DFT results

According to r2SCAN+rVV10, CaSnP2O8 [#12] has a conduction-band effective mass of 0.65 m_e.